According to r2SCAN ΔSCF on r2SCAN+rVV10 geometries, a Hf atom (in C6H15HfN2; bonded to 2 N and C, and to 2 O of the surface) of the adsorbed product of the step O-Hf(NEtMe)3* → O-Hf(NEtMe)(NMeCHMe)* + HNEtMe (earlier: Hf(NEtMe)4 binds at O-H and loses NEtMe as HNEtMe) on monoclinic HfO2(-111) hydroxylated to 2.3 bridged and 2.3 terminal OH groups/nm² (adsorption density 0.76 nm⁻²) (remark: its lab check passed, but had no case like this; the product may have lower forms; less sure for a transition metal in a compound) has a ΔBE(Hf 4f7/2) vs. the substrate peak of -0.89 eV, a Hf 4f7/2 core-level shift excluding final-state screening, relative to the same line of the substrate of -0.84 eV and a final-state (screening) contribution to the Hf 4f7/2 binding energy shift from the substrate line of -0.05 eV.